| compound | system | functional | remark | result |
|---|---|---|---|---|
| a Si vacancy near the interface of ZrO2/SiO2 on Si(001) | 1.7 Å into the Si from interface 1, the upper (001) face of Si against SiO2, at a site bonded to 4 Si, Fermi level at the VBM of Si, against Si | HISS | one site in one model; a nearby site is lower; a lower state of another sort isn't counted; the defect moves or rebonds away from this site; includes a wider rearrangement of the stack; not checked against measurements | E_form(q = +1) 3.22 eV |
| an interstitial O2 molecule in amorphous In-Ga oxide (In:Ga = 1:5) | at a site beside a void where it rests at charge 0 as a triplet O2 molecule, with O bonded to no metal, and O bonded to no metal, Fermi level at the conduction band minimum, against O2 gas | r²SCAN | a learned potential made the glass; not checked against measurements, and a related check on crystals missed; without dispersion; one site in one model | E_form, charge state 0 0.31 eV; E_form, charge state -1 0.03 eV; E_form, charge state -2 -0.83 eV |
| extra O atom at an interstitial site near the amorphous Al₂O₃/amorphous InGaZn₄O₇ interface | 4.4 Å into the amorphous Al2O3 from interface 1, bonded to 3 Al at charge +2, bonded to 4 Al at charge -2, Fermi level at the VBM of amorphous InGaZn4O7, against O2 molecules | HSE06 | one site in one model; the defect moves or rebonds away from this site; its depth differs with its charge; not checked against measurements | E_form(q = +1) 0.10 eV |
| CF adsorbed on the Ru(0001) surface precovered with 3.9 × 10^14 CN/cm² | 1.02 nm² of surface per periodic cell | optB88-vdW//rev-vdW-DF2 | the same calculation in rev-vdW-DF2 missed its lab check on clean surfaces | energy of formation from CH₄(g), HF(g) and H₂(g) 1.34 eV; change in adsorption energy relative to the clean surface (positive = weaker binding) 0.28 eV |
| AlH(CH₃)* on Al-terminated Al₃Ti(110) precovered by CH₃CH(CH₃)O* at 3.6 nm⁻² | 1.4 nm² of surface per periodic cell | RPBE//rev-vdW-DF2 | the same calculation in rev-vdW-DF2 missed its lab check on clean surfaces; the layer rearranges into a higher form than its reference, and a lower one may exist | energy of formation from Al(s) and CH₄(g) 0.39 eV; change in adsorption energy relative to the clean surface (positive = weaker binding) 0.23 eV |
| an O vacancy near the interface of HfO2 on Ge(001) | 0.2 Å into the amorphous HfO2 from interface 2, the lower (001) face of Ge against HfO2, at a site bonded to 2 Ge + 1 Hf, Fermi level at the VBM of Ge, against O2 molecules | HSE06 | one site in one model; not checked against measurements | E_form(q = -1) 4.13 eV; E_form(q = -2) 4.93 eV |
| cyclic C(C)CHCHCHCH adsorbed on the Rh(100) surface | - | optB88-vdW//rev-vdW-DF2 | the same calculation in rev-vdW-DF2 missed its lab check | ΔE_form (ref. CH₄(g) and H₂(g)) 5.24 eV |
| near-interface Si vacancy, SiO₂ on relaxed (001) Si₀.₅Ge₀.₅ | 1.8 Å into the Si0.5Ge0.5 from interface 2, at a site bonded to 1 Ge + 1 O + 2 Si, Fermi level at the VBM of Si0.5Ge0.5, against Si | r²SCAN | one site in one model; the defect moves or rebonds away from this site; not checked against measurements | E_form(q = +2) 3.40 eV |
| interstitial O near the SiO₂/Si₀.₇₅Ge₀.₂₅(001) interface, with the Si₀.₇₅Ge₀.₂₅ strained to Si | 2.4 Å into the amorphous SiO2 from interface 1, bonded to 2 Si at charge 0, bonded to 2 Si at charge -2, Fermi level at the VBM of Si0.75Ge0.25, against O2 molecules | HISS | one site in one model; its depth differs with its charge; not checked against measurements | E_form(q = -2) 2.60 eV |
| Hf(NH)F₂ on the mixed hafnium/nitrogen-terminated HfN (100) surface | - | RPBE//rev-vdW-DF2 | the same calculation in rev-vdW-DF2 missed its lab check | formation energy ΔEf with respect to solid hafnium and gaseous HF, NH₃ and H₂ -4.90 eV |
| CF₂C(O)CHC(CF)O on the (101) face of Al/Cu-terminated θ-CuAl₂ | - | RPBE//rev-vdW-DF2 | the same calculation in rev-vdW-DF2 missed its lab check | formation energy relative to H₂O(g), CH₄(g), HF(g) and H₂(g) 10.73 eV |
| SiH₃SiH₂SiH₂ adsorbed on the Si-terminated TaSi₂(10-12) surface pre-covered by 9.2 Cl nm⁻² | 1.53 nm² of surface per periodic cell | optB88-vdW//rev-vdW-DF2 | the same calculation in rev-vdW-DF2 missed its lab check on clean surfaces; the surface itself rearranges; the layer rearranges into a higher form than its reference, and a lower one may exist; the layer has a lower arrangement that the search missed; may include a further rebuilding of the surface; the layer is metastable | ΔE_form (ref. SiH₄(g) and H₂(g)) 0.76 eV |
| missing O atom near the interface of a HfO₂ film on GaN(0001) | depth 3.9 Å in a-HfO₂ from interface 2 with the N face (000-1) of GaN, site with 4 Hf neighbours, EF = EV(GaN), referenced to isolated O₂ molecules | r²SCAN | one site in one model; not checked against measurements | E_form(q = +1) 4.29 eV; E_form(q = 0) 6.45 eV |
| Si interstitial near the SiO₂/Si₃N₄ interface | 2.3 Å into the amorphous Si3N4 from interface 1, bonded to 2 N at charge +2, bonded to 1 N + 3 Si at charge -2, Fermi level at the VBM of amorphous Si3N4, against Si | HISS | one site in one model; its rebonding leaves an atom further out short of a bond; not checked against measurements | E_form(q = +1) -0.33 eV |
| an As vacancy near the interface of pseudomorphic Al0.25Ga0.75As on GaAs(001) | 2.1 Å into the Al0.25Ga0.75As from interface 1, at a site bonded to 1 Al + 3 Ga, Fermi level at the VBM of GaAs, against grey As | HISS | one site in one model; not converged with the cell's size; not checked against measurements | E_form(q = -1) 5.29 eV; E_form(q = -2) 6.71 eV; E_form(q = -3) 8.00 eV |
| CHCHCHCHCH adsorbed on Co/Si-terminated CoSi2(110) | - | optB88-vdW//rev-vdW-DF2 | the same calculation in rev-vdW-DF2 missed its lab check | ΔE_form (ref. CH₄(g) and H₂(g)) 4.91 eV |
| CCHCHCCCHCHC adsorbed on Pt(111) | - | r²SCAN+rVV10//rev-vdW-DF2 | the same calculation in rev-vdW-DF2 missed its lab check | ΔE_form (ref. CH₄(g) and H₂(g)) 9.67 eV |
| (O₂)_i in amorphous In–Ga–Zn–O (In:Ga:Zn = 2:1:2) | next to a void, where at charge 0 it settles as triplet-state O₂, both O atoms lacking metal bonds, Fermi level at the bottom of the conduction band, O₂ gas as the reference state | HISS | a learned potential made the glass; not checked against measurements, and a related check on crystals missed; without dispersion; one site in one model | E_form, charge state -1 0.35 eV; E_form, charge state -2 -1.29 eV |
| self-trapped holes (a peroxide at charge +2) in amorphous In-Ga-Zn oxide (In:Ga:Zn = 2:3:1) | on atoms within a few Å of an O site at the top of the valence band, originally bonded to Ga at 1.90 Å, Zn at 1.96 Å, In at 2.09 Å, Fermi level at the conduction band minimum, against the perfect film | HSE06 (relaxed in HSE06) | a learned potential made the glass; not checked against measurements, and a related check on crystals missed; one site in one model | E_form, charge state +2 3.18 eV |
| ring fragment cyclo[C(CH₃)N(CH₃)SiN(CH₃)] on Ni/Si-terminated NiSi(010), axes b < a < c | - | rev-vdW-DF2 | this method missed its lab check | formation energy relative to CH₄(g), NH₃(g), SiH₄(g) and H₂(g) 2.57 eV |
| SiH2CH3 adsorbed on Si-terminated IrSi(011) (axes b < a < c) precovered with 4.4 PF3 per nm² | 1.57 nm² cell | rev-vdW-DF2 | this method missed its lab check on clean surfaces | energy of formation from CH₄(g), SiH₄(g) and H₂(g) -0.33 eV; change in adsorption energy relative to the clean surface (positive = weaker binding) 1.00 eV |
| SiIOCH₃ on ZrSi₂(021) (axes c < a < b), Si termination | - | rev-vdW-DF2 | this method missed its lab check | formation energy, gas references CH₄, H₂O, SiH₄, HI and H₂ -1.51 eV |
| As vacancy near the As-terminated GaAs(001)/Al₂O₃ interface | 9.4 Å into the GaAs from interface 1, the upper As-terminated (001) face of GaAs against Al2O3, at a site bonded to 4 Ga, Fermi level at the VBM of GaAs, against grey As | HISS | one site in one model; the defect moves or rebonds away from this site; not converged with the cell's size; not checked against measurements | E_form(q = -2) 6.62 eV; E_form(q = -3) 7.38 eV |
| Al(CH3) adsorbed on Al-terminated γ-TiAl(110) precovered with 15.3 Al per nm² | 1.37 nm² of surface per periodic cell | rev-vdW-DF2 | this method missed its lab check on clean surfaces | reaction energy of formation from solid aluminum, gaseous CH₄ and gaseous H₂ -0.22 eV; change in adsorption energy relative to the clean surface (positive = weaker binding) 0.06 eV |
| near-interface La_Si in SiO₂/4H-SiC (polar faces) | 3.0 Å into the amorphous SiO2 from interface 2, the C face, (000-1), of 4H-SiC against SiO2, at a site bonded to 1 C + 3 O, Fermi level at the VBM of 4H-SiC, against double hcp La and Si | HSE06 | one site in one model; includes a wider rearrangement of the stack; a hybrid's energy for a metal is a doubtful reference; not checked against measurements | E_form(q = -1) 3.55 eV |
| Cu(P(CH3)3)Cp adsorbed on Al/Cu-terminated η2-CuAl(001) (axes b < c < a) | - | optB88-vdW//rev-vdW-DF2 | the same calculation in rev-vdW-DF2 missed its lab check | formation energy (against Cu(P(CH3)3)Cp(g)) -2.07 eV; formation energy ΔEf with respect to solid copper and gaseous CH₄, PH₃ and H₂ 5.63 eV |
| oxygen vacancy (V_O) in the vicinity of the β-Ga₂O₃(-201)/amorphous Al₂O₃ interface | 3.1 Å into the amorphous Al2O3 from interface 1, at a site bonded to 3 Al, Fermi level at the VBM of β-Ga2O3, against O2 molecules | HSE06 | one site in one model; a lower structure may be missing; not checked against measurements | E_form(q = +2) -2.77 eV |
| CH₃C(CH₂)O adsorbate on W(110) | - | r²SCAN+rVV10//rev-vdW-DF2 | the same calculation in rev-vdW-DF2 missed its lab check | energy of formation from CH₄(g), H₂O(g) and H₂(g) 0.99 eV |
| O_As near the Al₂O₃/As-terminated In₀.₅Ga₀.₅As(001) interface | 4.4 Å into the In0.5Ga0.5As from interface 1, the upper As-terminated (001) face of In0.5Ga0.5As against Al2O3, at a site bonded to 2 Ga + 2 In, Fermi level at the VBM of In0.5Ga0.5As, against O2 molecules and grey As | r²SCAN | one site in one model; includes a wider rearrangement of the stack; not checked against measurements | E_form(q = -1) -0.20 eV |
| SiH₃* on Si-terminated tetragonal MoSi₂(112) with F* preadsorbed at 9.7 nm⁻² | 1.24 nm² of surface per periodic cell | optB88-vdW//rev-vdW-DF2 | the same calculation in rev-vdW-DF2 missed its lab check on clean surfaces; the surface itself rearranges; may include a further rebuilding of the surface | ΔE_form (ref. SiH₄(g) and H₂(g)) -0.06 eV; change in adsorption energy relative to the clean surface (positive = weaker binding) 0.74 eV |
| atomic O adsorbed on Mo(110) precovered with 3.6 PF3 per nm² | 1.12 nm² cell | optB88-vdW//rev-vdW-DF2 | the same calculation in rev-vdW-DF2 missed its lab check on clean surfaces | ΔE_form (ref. H₂O(g) and H₂(g)) -1.90 eV; change in adsorption energy relative to the clean surface (positive = weaker binding) 0.01 eV |
| near-interface Ge vacancy, SiO₂ on relaxed (001) Si₀.₂₅Ge₀.₇₅ | 4.7 Å inside the Si₀.₂₅Ge₀.₇₅ at interface 2, a site bonded to 3 Ge and 1 Si, Fermi level at Si₀.₂₅Ge₀.₇₅ VBM, with Ge as reservoir | HSE06 | one site in one model; a nearby site is lower; a lower state of another sort isn't counted; includes a wider rearrangement of the stack; the carrier is trapped on other atoms nearby; not checked against measurements | E_form(q = +1) 3.58 eV |